Calculated properties

crystal	case	theory	remark	log10 of the equilibrium fractional coverage by the intact molecule, ignoring reactions (250 °C)
pristine Ru(0001)	(cyclopentadienyl)tris(dimethylamido)hafnium adsorbed on a full inhibitor layer of thiophene (bound by thiophene → C4H4S*; 2.5 per nm²), less one molecule per cell,, 1.57 nm² periodic slab, gas held at 10 Pa	transition-state theory on rev-vdW-DF2//r2SCAN+rVV10	not checked against measurements; with estimated vibrations	-9.4
NH2/NH-terminated amorphous Si3N4 (4.3 NH2/nm², 4.3 NH/nm²)	(1-ethyl-1,4-cyclohexadiene)(ethylbenzene)ruthenium adsorbed, 1.16 nm² periodic slab, gas held at 10 Pa	transition-state theory on optB88-vdW//r2SCAN+rVV10	not checked against measurements; crowded by its periodic images; one patch of a glass that a learned potential made; the slab has a lower form	-3.8
amorphous SiO2 with 4.1 OH/nm²	W(CO)6 adsorbed on a full inhibitor layer of (dimethylamino)trimethylsilane (bound by SiMe3(NMe2) + H* → SiC3H9* + C2H7N; 2.8 per nm²), 1.45 nm² periodic slab, gas held at 10 Pa	transition-state theory on ωB97M-V//r2SCAN+rVV10	not checked against measurements; one patch of a glass that a learned potential made; the slab has a lower form; with estimated vibrations	-7.7
bare W(110)	tetrakis(dimethylamido)hafnium adsorbed on a full inhibitor layer of (diethylamino)trimethylsilane (bound by SiMe3(NEt2) → SiC7H18N* + ½ H2; 2.0 per nm²), 1.48 nm² cell, gas at 10 Pa	transition-state theory on rev-vdW-DF2//r2SCAN+rVV10	not checked against measurements; its electronic state is in doubt; with estimated vibrations	-9.3
amorphous Al2O3 with 7.2 OH/nm²	tetrakis(dimethylamido)titanium adsorbed, 1.11 nm² periodic slab, gas held at 10 Pa	transition-state theory on ωB97M-V//r2SCAN+rVV10	not checked against measurements; one patch of a glass that a learned potential made; the slab has a lower form	-3.3
amorphous HfO2 with 6.7 OH/nm²	methoxo(methyl)bis(methylcyclopentadienyl)hafnium adsorbed on a full inhibitor layer of butanethiol (bound by BuSH + OH* → C4H9S* + H2O; 3.3 per nm²), less one molecule per cell,, 1.19 nm² periodic slab, gas held at 10 Pa	transition-state theory on optB88-vdW//r2SCAN+rVV10	not checked against measurements; one patch of a glass that a learned potential made; with estimated vibrations	-4.2